Simulation summary

With r2SCAN meta-GGA, we obtain for Ti2V2O9 [C2/m] a bulk modulus of 53 GPa.
With r2SCAN meta-GGA, we obtain for Al2GaN3 [P3m1] an electronic permittivity by r2SCAN of 4.57.
Calculations on the (010) surface of Sm2HfN3 [Fddd] with r2SCAN meta-GGA yield an adsorption energy of whole NH3 in r2SCAN of -0.67 eV.
Calculations on YZrOs4 [P63mc] with r2SCAN meta-GGA yield a formation energy of -0.4 eV per atom.
With HSE06 hybrid DFT, we obtain for Ag2BiO4 [I41/a] a computed band gap of 0.0 eV.
With r2SCAN meta-GGA, we obtain for Al13N9O7Ti [Pm] a largest atomic moment of 1.22 μB, a magnetisation of 0.00 T and a lead of parallel spins over the best other order of -8 meV per magnetic atom.
With r2SCAN meta-GGA, we obtain for ReCoB [Pnma] a formation energy of -0.2 eV per atom.
Calculations on full-Heusler Ga2IrLi with r2SCAN meta-GGA yield a shear modulus of 43 GPa and a Young's modulus of 116 GPa.
With r2SCAN+rVV10, we obtain for a neutral Nb vacancy in sulvanite Cu3NbS4 [P-43m] (Nb-rich) a formation energy of 6.1 eV.
With HSE06, as a correction to r2SCAN+rVV10, we obtain for the (0 0 1) facet of As4Li3O12 [P-1] an ionisation energy by HSE06 of 10.13 eV and an electron affinity by HSE06 at the most stable face of 8.17 eV.
Calculations on TlIn6Al8IrO24 [P-3m1] with r2SCANh yield a formation energy of -2.4 eV per atom.
Calculations on As2Cd4La2Na2S2Se3 [R3m] with r2SCAN meta-GGA yield a formation energy of -1.2 eV per atom.